Simulation summary

compound & case & functional & remark & defect-induced initial-state Zn 2p core-level shift for one atom 1.9 Å from the defect center [eV] & defect-induced initial-state Zn 2p core-level shift for one atom 2.0 Å from the defect center [eV] & defect-induced initial-state In 3d core-level shift for one atom 2.1 Å from the defect center [eV] & defect-induced initial-state In 3d core-level shift for one atom 2.2 Å from the defect center [eV] & defect-induced initial-state O 1s core-level shift for one atom 2.7 Å from the defect center [eV] & defect-induced initial-state O 1s core-level shift for one atom 2.8 Å from the defect center [eV] \\
\hline
amorphous SiO$_{2}$ on an amorphous InGaZnO$_{4}$ substrate & interstitial O (charge 0; 6.2 Å into the amorphous InGaZnO4 from the interface; nearest its centre are O at 0.0 Å, Zn at 1.9 Å and Zn at 2.0 Å) in a stack & PBEsol on HSE06 geometries & atoms' shifts narrowly missed their lab check; one small model of the interface; includes a wider rearrangement of the stack; atoms move off their sites & -0.12 & -0.06 & -0.02 & -0.07 & -0.02 & -0.01 \\